Simulation summary

r2SCAN gives MgRuB4 (space group Pbam) a lightness (L*) of 72, an a* of -2, a yellowness (b*) of 6 and a metric chroma C*ab of 7.
r2SCAN gives Sc3Ni2IrSn3 (space group P-62m) a lightness (L*) of 78, an a* of -5, a yellowness (b*) of 8 and a metric chroma C*ab of 10.
r2SCAN gives Zr2ZnAs (space group Amm2) a lightness (L*) of 71, an a* of 6, a yellowness (b*) of 0.00 and a metric chroma C*ab of 6.
r2SCAN predicts that SrPdAl11 (space group C2/m) has a lightness (L*) of 90, an a* of 0.00, a yellowness (b*) of 0.00 and a metric chroma C*ab of 0.00.